4H-silicon carbide (P63mc, no. 186), N-for-C substitution adjacent to N at an interstitial site, C k-site, spin moment 1 μB at q = +1, 0 μB at q = 0, not the ground-state structure at q = 0 but a metastable one by r2SCAN (remark: it has rearranged away from the named sites; such energies were too low in their lab check) → vertical emission energy for radiative electron capture at charge state +1 0.50 eV, vertical optical ionization energy, electron to the conduction band, initial charge state 0 2.52 eV, E_em^vert (h⁺ capture, initial q = 0) 0.09 eV, vertical photoionization energy for hole emission from charge state +1 2.11 eV
Al7ScN8 (Cm, no. 8), Cd-for-Sc substitution, ordered alloy by DD-RSH-CAM (remark: this method missed its lab check) → (−/0) charge transition level above the VBM 1.72 eV, (−/0) charge transition level below the CBM 4.28 eV
alpha-cristobalite SiO2 (101) surface carrying 4.9 × 10¹⁴ single silanols/cm², band of the umbrella of CH3 bonded to Si (3 modes per cell) at the reacting site before the step O-SiMe3* + SiH(NMe2)3 → O-SiH(NMe2)2* + SiMe3(NMe2) (earlier: SiMe3(NMe2) binds at O-H and loses NMe2 as HNMe2), in-plane cell area of 1.6 nm² by rev-vdW-DF2 (remark: such values missed their lab check in r2SCAN+rVV10) → intensity-weighted average harmonic wavenumber 1243 cm⁻¹
free-standing (001) slab of monoclinic (P21/c) Hf0.5Zr0.5O2 with 6 cation layers, Hf and Zr in alternate planes, 2×1 cell, bare, doped with 1 Ce for Hf per 53 Å² cell, dopants in the outermost cation layer at the face with the lower vacuum level before doping by one-shot HSE06 on r2SCAN+rVV10 orbitals and geometries (remark: the same calculation in r2SCAN+rVV10 missed its lab check) → E_seg of Ce from mid-film, negative = favorable -1.000 eV per Ce
Ir(111) (clean surface), C atom (bonded to N and 3 C) of intact adsorbed tBuNH2, 0.98 nm⁻² coverage by r2SCAN ΔSCF on r2SCAN+rVV10 geometries (remark: not checked against measurements) → core-level C 1s binding-energy shift (relative to C bonded to N and 3 C in gaseous tBuNH2, after adding the adsorbate-free surface's work function) 0.19 eV, initial-state part of the C 1s shift (relative to C bonded to N and 3 C in gaseous tBuNH2, after adding the adsorbate-free surface's work function) 2.19 eV, final-state (screening) part of the C 1s shift (relative to C bonded to N and 3 C in gaseous tBuNH2, after adding the adsorbate-free surface's work function) -2.00 eV
In-P bond oxidation in an aqueous medium with H2O2 as the oxidizing agent (InP represented by an In(OH)2(H2O)-PH2 cluster), with 6 extra water molecules treated explicitly, 1 mol L⁻¹ etchant, oxidation via a multistep mechanism by r2SCAN-D4/SMD//B3LYP-D4 (remark: this method missed its lab check; the change with temperature is unreliable; the metal has fewer neighbors than in many solids, so may react far more easily than its film; the metal may hold too few waters; ωB97M-V's barriers on metals are below measured ones) → per-bond log10 TST rate (rate in s⁻¹) for 1 M etchant at T = 80 °C 3.8
the aqueous cleavage of the In-O bond of InCl2(H2O)-OIn(OH)2(H2O) (a cluster model of In2O3) by H3PO4, 3 further explicit waters, etchant at 1 mol/L, a path on which the metal first binds the new group by ωB97M-V/SMD//B3LYP-D4 (remark: this method missed its lab check; in ωB97M-V/SMD it lies below a neighboring minimum, so is no barrier from that side; includes the metal's uptake of water; the metal may hold too few waters; forms with a further bridge, which can be much lower, were left out) → ΔG_TS1 referenced to the separate reactants (In–O bond making and H transfer, T = 25 °C) -73.1 kJ/mol
zinc-blende SiGe (F-43m, no. 216), Cu-for-Si substitution, an ordered alloy, charge -1, atom: Ge with 1 Cu at 2.31 Å and 3 Si at 2.37 to 2.41 Å, 2.3 Å from the defect by PBEsol ΔSCF on r2SCAN geometries (remark: such values missed their lab check; the ground state's spin is unsure; one k-point can split like atoms by about 0.3 eV; less sure, as charge may have moved towards the hole) → change in germanium 2p binding energy from its perfect-crystal value -0.92 eV
amorphous Ga2O3, O atom (neighbours Ga at 1.81 Å (which has 4 O), Ga at 1.84 Å (4 O), Ga at 2.03 Å (5 O)), defect-free, quenched sample 7 by HSE06 ΔSCF on r2SCAN geometries (remark: not checked against measurements; a learned potential made the glass) → O 1s core-level binding energy shift relative to the O average in the defect-free film 0.49 eV
HZO (Pc, no. 7), Y-for-Zr substitution, spin-polarized, total moment 2 μB at charge state +1 and 1 μB at charge state 0 by DD-r2SCAN (remark: the same atoms are lower as another defect; the host itself traps this carrier about as well) → (0/+) charge transition level above the VBM 0.83 eV, (0/+) charge transition level below the CBM 5.50 eV
a 6-atom Mg cluster on bare GaAs(110), lowest form found, unreacted with the surface by HSE06+D3(BJ)//r2SCAN+rVV10 (remark: the same calculation in r2SCAN+rVV10 missed its lab check; the flat form isn't level) → binding energy per atom relative to isolated adatoms (positive = bound) 0.12 eV, binding energy per atom relative to free atoms (positive = bound) 1.73 eV
amorphous HfO2 on amorphous Al2O3, O atom (bonded to 3 Al at 1.77 to 1.84 Å; 3.4 Å from the defect's centre; 4.7 Å into the amorphous Al2O3 from the other interface) at an O vacancy (charge +2; 5.1 Å into the amorphous Al2O3 from the interface) in a stack by HSE06 ΔSCF (remark: atoms' shifts narrowly missed their lab check; one small model of the interface; includes a wider rearrangement of the stack) → O 1s chemical shift from the average binding energy in the bulk-like region of the amorphous Al2O3 in the absence of the defect 1.30 eV
TiSi2 (Fddd), C54 structure, axes b < a < c, in hydrostatic tension by r2SCAN → triaxial modulus 3B (three times the bulk modulus) 438 GPa
amorphous phase of In-Ga-Zn-O with 2:1:2 cation stoichiometry, H atom (neighbours Ga at 1.60 Å (which has 3 O), In at 2.16 Å (4 O); nearest O at 2.75 and 2.78 Å) at an O vacancy holding one H (charge +1; as H on metal; the missing O was bonded to 1 In, 1 Ga and 1 Zn; nearest metals Ga at 1.7 Å, In at 2.3 Å, Zn at 2.4 Å, In at 3.3 Å and Zn at 3.3 Å) by HSE06 on r2SCAN geometries (remark: such values missed their lab check, which had only other elements; a learned potential made the glass) → ²H NMR quadrupolar coupling parameter C_Q 0.075 MHz, asymmetry parameter of the nuclear quadrupole interaction 0.12
reaction Ru(C6H6)(chd)* + O* → Ru(C6H6)* + cyclo[CH(O)CH2CH2CHCHCH]* on Ru(10-15), chd: 1,3-cyclohexadiene by harmonic transition-state theory on RPBE//rev-vdW-DF2 (remark: an adsorbate's ring lies on the surface, and has nearly left its metal; only an estimate, as no saddle converged) → log10 of the forward rate constant in site⁻¹ s⁻¹ at 200 °C and unit coverages -5.8, log10 of the forward rate constant in site⁻¹ s⁻¹ at 300 °C and unit coverages -2.4, log10 of the forward rate constant in site⁻¹ s⁻¹ at 400 °C and unit coverages 0.1
bare InAs(110), F atom (in F5W; bonded to W; F-W 1.89 Å) of the adsorbed product of the step WF6 → WF5* + F*, coverage 0.64 per nm² by PBEsol ΔSCF on r2SCAN+rVV10 geometries (remark: its lab check passed, but had no case like this; the product may have lower forms; less sure, as electrons probably drifted into a level that the hole pulls down) → binding energy E_b of the fluorine 1s level with respect to the vacuum level of the surface without adsorbates (calibrated to one measured line) 689.06 eV